Calculated properties

## LaSc$_5$Zn$_4$(110) surface (P4/mmm, #123), 9.4 Å thick film
hybrid DFT (HSE06) results
D(E) averaged from about 0.2 eV below to about 0.2 eV above E$_F$: 0.837 states/eV per atom

## TiTe (P4/nmm, #129), two-dimensional (2D) nanosheet, 1 monolayer
DFT (r2SCAN) results
D(E) averaged from about 0.2 eV below to about 0.2 eV above E$_F$: 0.794 states/eV per atom